Task: estimate the a learned potential, harmonic, on a structure that the potential relaxed and DFT didn't result for TiMo2Te6 (C2/m).
Answer: lowest optical phonon at Γ (negative if imaginary) by a learned potential -58 cm⁻¹, highest phonon at Γ without the LO shift by a learned potential 276 cm⁻¹, lowest phonon among the waves that double the cell (negative if imaginary) by a learned potential -59 cm⁻¹, most imaginary phonon (negative, or 0 if there is none) by a learned potential -59 cm⁻¹ and top of the phonon spectrum by a learned potential 277 cm⁻¹

Q: What does harmonic phonons in HSE06 (as a correction to r2SCAN's) give for TiGeO4 (Cmmm)?
A: The lowest optical phonon at Γ (negative if imaginary) by HSE06 is 123 cm⁻¹, the highest phonon at Γ without the LO shift by HSE06 is 841 cm⁻¹, the lowest phonon among the waves that double the cell (negative if imaginary) by HSE06 is 104 cm⁻¹, the most imaginary phonon (negative, or 0 if there is none) by HSE06 is 0 cm⁻¹, the top of the phonon spectrum by HSE06 is 854 cm⁻¹ and the mean phonon frequency by HSE06 is 423 cm⁻¹.

Q: What does r²SCAN give for Li5Cu2Ge2 (P-3m1)?
A: The shear modulus is 41 GPa and the Young's modulus is 94 GPa.

Task: estimate the r²SCAN result for Li2PtGe2 (R-3m).
Answer: calculated band gap 0.00 eV

Q: What does HSE give for Li2AuAlSb2 (I-42d)?
A: The calculated least direct gap is 1.00 eV, the density is 6.12 g/cm³ and the energy above competing phases is 60 meV/atom.

Q: What does r2SCAN+rVV10 give for RbNaNb2Se4 (P6_3/mmc)?
A: The net magnetic moment is 0.00 μB/atom.

Q: What does r²SCAN give for Be2GeO4 (Pnma)?
A: The formation energy is -2.40 eV/atom.

Q: What does r2SCAN with the gap of G0W0 from r2SCAN, with independent particles give for RuGaAl (Fdd2) (gap: G0W0, wavelength: 365, period: 100, width: 30, height: 150)?
A: The film's refractive index n at 365 nm is 3.47 and the film's extinction coefficient k at 365 nm is 2.35.